PBE run on NbWCaKO6 in F-43m finished: average volume per atom = 13 Å³ per atom
r²SCAN run on TiSi4C5 in R3m, under 4 GPa pressure finished: electron effective mass = 1.02 m₀